Calculated properties

Crystal  Space group  Theory  Remark  ΔE<sub>mix</sub> vs. C2/m AlSeAt and C2/m AlTeAt [meV per atom]
triclinic Al<sub>2</sub>TeSeAt<sub>2</sub>  P-1  r²SCAN+D4  doubtful: it includes the strain energy of another functional's geometry  3.145